At the DFT (PBEsol) level, tetragonal V$_4$Mo$_3$Mn (P4/mmm) shows a reflectance at 589 nm of 58.90 %, a refractive index at 589 nm of 3.509, an extinction coefficient at 589 nm of 3.718, a refractive index at 193 nm of 0.760 and an extinction coefficient at 193 nm of 2.463.